InKO$_{2}$ (P6$_{3}$/mmc)
functional: r2SCAN meta-GGA
mean NN distance: 2.348 Å
unit-cell parameter a: 3.312 Å
lattice constant c: 12.24 Å
⟨d⟩ from the In site to its 6 NNs: 2.227 Å

CuGaMgSe$_{3}$ (Cm)
functional: TM
remark: doubtful: it includes the strain energy of another functional's geometry
ΔH$_{f}$: -0.65 eV atom⁻¹

C$_{7}$PbSi$_{6}$ (I-4m2)
functional: r2SCAN meta-GGA
m$_{e}$*: 0.33 m₀

Ag$_{2}$CoS$_{4}$Sn (I-42m), -1.6% biaxial strain in the (100) plane
functional: PBEsol+SOC
total magnetic moment per atom: 0.00 μB/atom